Computed values

* Ga1 Sb3 Se4 Te2 [No. 160]: BEEF-vdW calculated electronic band gap 0.2 eV